Crystal  Case  Method  Remark  ¹⁷O QCC (C_Q) [MHz]  EFG tensor asymmetry
amorphous In-Ga-Zn-O (In:Ga:Zn = 5:1:3)  O atom (bonded to 3 In and 1 Zn; 3.17 Å from the defect) at an O vacancy holding one H (charge +1; as H on metal; the missing O was bonded to 3 In and 1 Zn; nearest metals In at 1.9 Å, In at 2.5 Å, In at 2.5 Å, Zn at 2.6 Å and In at 3.3 Å)  DFT-r2SCAN  such values missed their lab check; a learned potential made the glass; includes a lasting rearrangement of the glass  3.40  0.11